PBEsol on HSE06 geometries predicts that a Si dangling bond (backed by two Si and one O) (charge -1; 0.3 Å into the Si from the interface; nearest its centre are Si at 0.0 Å, O at 1.8 Å and Si at 2.4 Å) in a stack of HfSiO₄ layer on the (001) surface of silicon (remark: atoms' shifts narrowly missed their lab check; one small model of the interface) has an initial-state contribution to the defect-induced Si 2p binding-energy shift ΔE_B of an individual atom 3.7 Å from the defect center (algebraically lower of 2 distinct shifts at that distance) of -0.31 eV, a change in Si 2p binding energy on introducing the defect (initial-state model, single atom, higher in value of 2 kinds of site 3.7 Å from the defect centre) of -0.13 eV, an initial-state O 1s BE with the defect minus that without it, for one atom 3.8 Å from the defect center of -0.17 eV, an initial-state Si 2p BE with the defect minus that without it, for one atom 3.8 Å from the defect center of -0.26 eV, an initial-state O 1s BE with the defect minus that without it, for one atom 3.9 Å from the defect center of -0.17 eV and an average initial-state Si 2p BE shift due to the defect for 2 atoms 3.9 Å from its center of -0.23 eV.

PBEsol on HSE06 geometries gives interstitial Si (charge 0; 6.6 Å into the amorphous Si3N4 from the interface; nearest its centre are Si at 0.0 Å, N at 1.8 Å and N at 1.8 Å) in a stack of SiO2 on Si3N4 (remark: atoms' shifts narrowly missed their lab check; one small model of the interface; includes a wider rearrangement of the stack; a bond of the stack has broken) an initial-state contribution to the defect-induced Si 2p binding-energy shift ΔE_B of an individual atom 2.9 Å from the defect center (algebraically lower of 2 distinct shifts at that distance) of -0.54 eV, a change in Si 2p binding energy on introducing the defect (initial-state model, single atom, higher in value of 2 kinds of site 2.9 Å from the defect centre) of -0.20 eV, an initial-state contribution to the defect-induced N 1s binding-energy shift ΔE_B of an individual atom 2.9 Å from the defect center (algebraically lower of 2 distinct shifts at that distance) of -0.74 eV, a change in N 1s binding energy on introducing the defect (initial-state model, single atom, higher in value of 2 kinds of site 2.9 Å from the defect centre) of 0.35 eV, an initial-state N 1s BE with the defect minus that without it, for one atom 3.0 Å from the defect center of -0.97 eV and an initial-state Si 2p BE with the defect minus that without it, for one atom 3.0 Å from the defect center of -0.54 eV.

PBEsol on HSE06 geometries predicts that interstitial H (charge +1; at the interface at the C face (000-1) of 4H-SiC; nearest its centre are H at 0.0 Å, N at 1.0 Å and O at 2.0 Å) in a stack of nitrogen-containing SiO₂ on the ±(0001) surfaces of 4H-SiC (remark: atoms' shifts narrowly missed their lab check; one small model of the interface) has an initial-state Si 2p BE with the defect minus that without it, for one atom 2.5 Å from the defect center of 0.87 eV, an initial-state O 1s BE with the defect minus that without it, for one atom 2.6 Å from the defect center of 0.58 eV, an initial-state O 1s BE with the defect minus that without it, for one atom 2.8 Å from the defect center of 0.60 eV, an initial-state Si 2p BE with the defect minus that without it, for one atom 2.9 Å from the defect center of 0.61 eV, an initial-state C 1s BE with the defect minus that without it, for one atom 3.0 Å from the defect center of 0.51 eV and an initial-state C 1s BE with the defect minus that without it, for one atom 3.1 Å from the defect center of 0.61 eV.

PBEsol on HSE06 geometries gives a Si dangling bond (backed by two Si and one Ge, a model of the Pb1 centre) with added OH (charge 0; 0.2 Å into the amorphous SiO2 from the interface; nearest its centre are O at 0.5 Å, H at 1.0 Å and Si at 1.3 Å) in a stack of SiO₂-capped Si₀.₇₅Ge₀.₂₅(001) pseudomorphically strained to silicon (remark: atoms' shifts narrowly missed their lab check; one small model of the interface; the alloy is an ordered stand-in) an initial-state Si 2p BE with the defect minus that without it, for one atom 1.3 Å from the defect center of 0.54 eV, an initial-state O 1s BE with the defect minus that without it, for one atom 2.5 Å from the defect center of 0.42 eV, an initial-state Si 2p BE with the defect minus that without it, for one atom 2.9 Å from the defect center of -0.11 eV, an initial-state Si 2p BE with the defect minus that without it, for one atom 3.0 Å from the defect center of -0.06 eV, an initial-state O 1s BE with the defect minus that without it, for one atom 3.0 Å from the defect center of 0.00 eV and an initial-state O 1s BE with the defect minus that without it, for one atom 3.1 Å from the defect center of -0.10 eV.

PBEsol on HSE06 geometries gives an O vacancy with added 2 H (charge +2; 1.4 Å into the amorphous HfO2 from the interface; nearest its centre are Hf at 1.8 Å, O at 2.0 Å and Si at 2.1 Å) in a stack of HfO₂ layer on the (001) surface of silicon (remark: atoms' shifts narrowly missed their lab check; one small model of the interface; the passivant doesn't stay bonded at the defect) an initial-state Si 2p BE with the defect minus that without it, for one atom 4.3 Å from the defect center of 0.11 eV, an initial-state Hf 4f BE with the defect minus that without it, for one atom 4.7 Å from the defect center of 0.13 eV, an average initial-state O 1s BE shift due to the defect for 2 atoms 4.8 Å from its center of 0.50 eV, an initial-state O 1s BE with the defect minus that without it, for one atom 5.1 Å from the defect center of 0.43 eV and an initial-state Hf 4f BE with the defect minus that without it, for one atom 5.2 Å from the defect center of 0.44 eV.

PBEsol on HSE06 geometries predicts that interstitial H (charge -1; 2.0 Å into the amorphous SiO2 from the interface; nearest its centre are H at 0.0 Å, Si at 1.5 Å and O at 2.4 Å) in a stack of SiO2 on Si0.5Ge0.5(001) strained to Si (remark: atoms' shifts narrowly missed their lab check; one small model of the interface; the alloy is an ordered stand-in) has an initial-state Si 2p BE with the defect minus that without it, for one atom 3.4 Å from the defect center of -0.21 eV, an initial-state O 1s BE with the defect minus that without it, for one atom 3.5 Å from the defect center of -0.22 eV, an initial-state Si 2p BE with the defect minus that without it, for one atom 3.6 Å from the defect center of -0.27 eV and an initial-state O 1s BE with the defect minus that without it, for one atom 3.8 Å from the defect center of -0.17 eV.

PBEsol on HSE06 geometries predicts that interstitial H (charge -1; 4.0 Å into the amorphous SiO2 from the interface at the N face (000-1) of GaN; nearest its centre are H at 0.0 Å, Ga at 1.5 Å and O at 2.6 Å) in a stack of polar-oriented GaN with SiO₂ overlayers (remark: atoms' shifts narrowly missed their lab check; one small model of the interface; atoms move off their sites) has an initial-state Si 2p BE with the defect minus that without it, for one atom 3.1 Å from the defect center of -0.09 eV and a change in O 1s binding energy on introducing the defect (initial-state model, single atom, higher in value of 2 kinds of site 3.2 Å from the defect centre) of -0.21 eV.

PBEsol on HSE06 geometries predicts that interstitial H (charge -1; 2.5 Å into the amorphous SiO2 from the SiO2/Hf0.5Zr0.5O2 interface nearest the channel's lower face; nearest its centre are H at 0.0 Å, Si at 1.5 Å and O at 2.3 Å) in a stack of Hf₀.₅Zr₀.₅O₂ on Si(001) with an interfacial SiO₂ layer (remark: atoms' shifts narrowly missed their lab check; one small model of the interface; atoms move off their sites) has an initial-state Si 2p BE with the defect minus that without it, for one atom 1.5 Å from the defect center of -1.05 eV, an initial-state O 1s BE with the defect minus that without it, for one atom 2.3 Å from the defect center of -1.21 eV, an initial-state contribution to the defect-induced O 1s binding-energy shift ΔE_B of an individual atom 2.5 Å from the defect center (algebraically lower of 2 distinct shifts at that distance) of -0.19 eV, a change in O 1s binding energy on introducing the defect (initial-state model, single atom, higher in value of 2 kinds of site 2.5 Å from the defect centre) of 0.10 eV, an initial-state O 1s BE with the defect minus that without it, for one atom 2.6 Å from the defect center of 0.02 eV and an initial-state O 1s BE with the defect minus that without it, for one atom 3.1 Å from the defect center of 0.10 eV.

PBEsol on HSE06 geometries gives a regular Si-Si bond with added F (charge +1; 0.9 Å into the Si from the interface; nearest its centre are F at 0.4 Å, Si at 1.8 Å and Si at 2.0 Å) in a stack of Si₄O₅N₂ layer on the (001) surface of silicon (remark: atoms' shifts narrowly missed their lab check; one small model of the interface) an initial-state Si 2p BE with the defect minus that without it, for one atom 1.8 Å from the defect center of 0.94 eV, an initial-state Si 2p BE with the defect minus that without it, for one atom 2.0 Å from the defect center of 1.05 eV, an initial-state O 1s BE with the defect minus that without it, for one atom 2.5 Å from the defect center of 0.55 eV, an initial-state O 1s BE with the defect minus that without it, for one atom 2.9 Å from the defect center of 0.53 eV, an initial-state Si 2p BE with the defect minus that without it, for one atom 3.0 Å from the defect center of 0.45 eV and an initial-state ΔBE(Si 2p) due to the defect (avg. of 2 atoms, lower ΔBE of 2 site types 3.1 Å from defect center) of 0.33 eV.